formula	case	functional	result
isolated neutral Ni–Ga atom pair	lowest electronic state found, positive if the Ga end is positive	scalar-relativistic r2SCAN	dipole moment at a separation of 0.25 Å -2.98 D; dipole moment at a separation of 0.3 Å -0.63 D; dipole moment at a separation of 0.35 Å 0.12 D; dipole moment at a separation of 0.4 Å 0.41 D; dipole moment at a separation of 0.45 Å 0.56 D; dipole moment at a separation of 0.5 Å 0.71 D
gaseous Ni(acac)Cl	acac: acetylacetonate	ωB97X-D3(BJ)	net dipole moment 6.18 D
isolated neutral Ne–As atom pair	lowest electronic state found, positive if the As end is positive	scalar-relativistic r2SCAN	dipole moment at a separation of 0.15 Å 0.02 D; dipole moment at a separation of 0.2 Å -0.37 D; dipole moment at a separation of 0.25 Å -4.59 D; dipole moment at a separation of 0.3 Å -3.54 D; dipole moment at a separation of 0.35 Å -2.14 D; dipole moment at a separation of 0.4 Å -0.45 D
isolated neutral Mg–K atom pair	lowest electronic state found, positive if the K end is positive	scalar-relativistic r2SCAN	dipole moment at a separation of 0.9 Å 3.28 D; dipole moment at a separation of 1 Å 3.12 D; dipole moment at a separation of 1.1 Å 4.97 D; dipole moment at a separation of 1.2 Å 5.24 D; dipole moment at a separation of 1.3 Å 5.41 D; dipole moment at a separation of 1.4 Å 5.57 D